Within r2SCAN, Ge1 La2 Si3 Zn4 in P-4m2 is found to have an interband part of Im ε(ω) at a photon energy of 0.5 eV of 42, an interband part of Im ε(ω) at a photon energy of 0.75 eV of 41, an interband part of Im ε(ω) at a photon energy of 1 eV of 35, an interband part of Im ε(ω) at a photon energy of 1.25 eV of 26, an interband part of Im ε(ω) at a photon energy of 1.5 eV of 29 and an interband part of Im ε(ω) at a photon energy of 2 eV of 27. Within r2SCAN, Ba1 Ni1 Zn3 in Cmcm is found to have a cell volume per atom of 19.6 Å^3/atom. Within r2SCAN shifted to the HSE06 gap, K7Ta(SO4)6 in R-3 is found to have a direct optical absorption onset E_onset at 1 μm⁻¹ of 5.33 eV, a calculated absorption onset relative to the band gap of 0.01 eV, a direct optical absorption onset E_onset at 10 μm⁻¹ of 5.65 eV, an α_dir(589 nm) of 0.00 per μm and a limiting efficiency of a 0.5-micrometre-thick solar cell based on the direct absorption spectrum of 0.0 %. Within r2SCAN, ordered LaGa0.8Al0.2 in P4/mmm is found to have a Bader partial charge averaged over La sites of 1.18 e, a Bader partial charge averaged over Ga sites of -1.20 e and a Bader partial charge averaged over Al sites of -1.10 e.